Computed values

| crystal | symmetry | functional | magnetic moment [μB per atom] |
|---|---|---|---|
| orthorhombic iron indium boride Fe2InB2 | No. 65 | mTASK | 0.00 |